Computed values

manganese scandium oxide Mn2ScO5 (Cmcm) by r²SCAN -> magnetization M 0.00 μB per atom
Gd4Ga2O9 (P21/c) by HSE06 (remark: the magnetic order is undecided) -> magnetization M 0.00 μB per atom
yttrium germanide Y5Ge3 (P63/mcm) by r2SCAN+rVV10 -> magnetization M 0.00 μB per atom
NaGaO2 (Pna21) by r²SCAN -> magnetization M 0.00 μB per atom
lead terbium telluride PbTb2Te4 (P2/m) by r2SCAN+rVV10 (remark: 4f moments left out) -> magnetization M 0.00 μB per atom
sodium tin selenide Na2Sn2Se3 (I213) by r²SCAN -> magnetization M 0.00 μB per atom
Sr4Ta3O10 (I4/mmm) by r²SCAN -> magnetization M 0.00 μB per atom
GeO5Pb3 (P21) by r²SCAN -> magnetization M 0.00 μB per atom